Crystal & Space group & Theory & Result \\
\hline
Hf₃Ba₂O₈ & C2/m, No. 12 & r2SCAN & energy of the self-trapped hole level above the valence band maximum 2.19 eV; EST (hole) 0.815 eV \\
WBa₂O₅ & P1, No. 1 & r2SCAN & energy of the self-trapped hole level above the valence band maximum 1.69 eV; EST (hole) 0.74 eV; depth of the self-trapped hole level on O 1.69 eV \\
gurimite (V₂Ba₃O₈) & - & r2SCAN & energy of the self-trapped hole level above the valence band maximum 1.49 eV; EST (hole) 0.58 eV \\
Ca4MgO5 & I4 & r2SCAN & energy of the self-trapped hole level above the valence band maximum 1.49 eV; EST (hole) 0.435 eV \\
tetragonal SiS₂ & I4̄2d, No. 122 & r2SCAN & energy of the self-trapped hole level above the valence band maximum 0.57 eV; EST (hole) 0.045 eV \\
Ga2SnO4 & Ama2 & r2SCAN & energy of the self-trapped hole level above the valence band maximum 1.97 eV; EST (hole) 0.90 eV \\
SbP₃O₉ & Cc, No. 9 & r2SCAN & energy of the self-trapped hole level above the valence band maximum 2.95 eV; EST (hole) 1.337 eV \\
CsZr₂As₃O₁₂ & R3̄c, No. 167 & r2SCAN & energy of the self-trapped hole level above the valence band maximum 2.47 eV; EST (hole) 0.915 eV \\
Bi6Ti3WO18 & P1 & r2SCAN & energy of the self-trapped hole level above the valence band maximum 1.07 eV; EST (hole) 0.42 eV \\
Ag₂SiO₃ & P2₁2₁2₁, No. 19 & r2SCAN & energy of the self-trapped hole level above the valence band maximum 0.74 eV; EST (hole) 0.23 eV \\
Ga₂Ge₂O₇ & C2/c, No. 15 & r2SCAN & energy of the self-trapped hole level above the valence band maximum 2.56 eV; EST (hole) 1.017 eV \\
SnZr₃O₈ & P4̄3m, No. 215 & r2SCAN & energy of the self-trapped hole level above the valence band maximum 1.83 eV; EST (hole) 0.698 eV \\